First-principles data

Li2RhNi2C2 (space group Pbam) / DFT-PBE / formation energy: 0.18 eV/atom
L12 Pd$_{3}$Au (space group Pm$\bar{3}$m) / revPBE / density of states within about 0.2 eV of the Fermi level: 1.291 states/eV per atom
Ga6N5P (space group P3m1), +1% biaxial strain in the (0001) plane / DFT-PBEsol / density of states within about 0.4 eV of the Fermi level: 0.044 states/eV per atom / energy relative to the unstrained cell: 2.528 meV/atom / mean in-plane stress, positive in tension: 3.277 GPa
TaNbN (space group P4/nmm) / DFT-PBEsol / lowest optical phonon at the zone centre (negative if imaginary): 98.59 cm⁻¹
SiBr3 (space group C2/m), +2.25% shear strain between [100] and [010] / rev-vdW-DF2 (remark: without LO-TO splitting) / highest zone-center phonon frequency: 533 cm-1
Cd$_{2}$ZnMg$_{3}$S$_{3}$Se$_{3}$ (space group Cm), -3% uniaxial strain along [010] / PET-MAD-S 1.6 (machine-learned potential) / energy relative to the unstrained cell: 4.128 meV/atom / uniaxial stress, positive in tension: -1.787 GPa
BN (space group P$\bar{6}$m2), started as P-6m2 / rev-vdW-DF2 / formation energy: -1.37 eV/atom; vs experiment: BN (hexagonal, P63/mmc): formation enthalpy -60.2 kcal/mol (298 K, fluorine combustion calorimetry)
Ta7NbC2N2 (space group Pm), -1.2% biaxial strain in the (010) plane / DFT-PBEsol / volume: 13.2 Å³/atom
CrTiCa$_{2}$O$_{6}$ (space group P4/mmm), at 8 GPa / DFT-PBE / net magnetic moment: 0.20 μB/atom
NiPd2In (space group F-43m) / DFT-PBE / volume: 15.6 Å³/atom
HfReS3Se (space group P3m1), +4.5% shear strain between [1-100] and [0001] / TPSS / density of states within about 0.2 eV of the Fermi level: 0.458 states/eV per atom
CuLuF$_{2}$Cl$_{2}$ (space group P4mm) / r2SCAN+rVV10 / mean electron effective mass: 0.39 m_e
SnGeSi$_{2}$O$_{8}$ (space group Cmm2) / rSCAN / calculated band gap: 3.16 eV
GaCu$_{2}$ScO$_{4}$ (space group P$\bar{3}$m1) / DFT-PBEsol / volume: 11.7 Å³/atom
Hf$_{5}$Ta (space group P$\bar{6}$2m) / DFT-PBEsol / density of states within about 0.2 eV of the Fermi level: 1.181 states/eV per atom
B$_{6}$N$_{5}$Sb (space group Cm) / GFN1-xTB (tight binding) (remark: without LO-TO splitting) / highest zone-center phonon frequency: 1060 cm-1